Calculated properties

Be1 Cd3 S2 Se2 (P3m1), (11-20) in-plane biaxial strain of +1% by GLLB-SC => hole mass (harmonic mean over directions) 0.461 m_e
WC-type zirconium monotelluride, (0001) in-plane biaxial strain of +1.5% by PBE => lowest optical phonon at the zone centre (negative if imaginary) 196.2 cm⁻¹
K2SeOF4 (Cmcm) by CHGNet 0.3.0 (machine-learned potential) => lowest optical phonon at the zone centre (negative if imaginary) -25.79 cm⁻¹
L10 NiPt by MACE-MPA-0 (machine-learned potential) => energy of formation -0.1 eV/atom; vs experiment: Pt0.5Ni0.5 (alloy, Fm-3m): formation enthalpy = -9.264 kJ/mol (298 K, solid solution, from solid Pt and Ni)
CsCl-type HfCo by PBE (remark: not the ground state) => elastic constant C12 120.0 GPa, elastic constant C44 65.52 GPa, Poisson's ratio (Hill average) 0.324, longitudinal speed of sound in a polycrystal 4.474 km/s, transverse speed of sound in a polycrystal 2.284 km/s, elastic Debye temperature 303.4 K
Al2 B2 Ga1 N5 (R3m) by revPBE => calculated smallest direct gap 3.611 eV
Au1 Li2 Sn1 (F-43m), 4.5 GPa by optB88-vdW => calculated band gap 0.0 eV
half-Heusler TaFeSb (F-43m) by PBEsol => volume 17 Å³/atom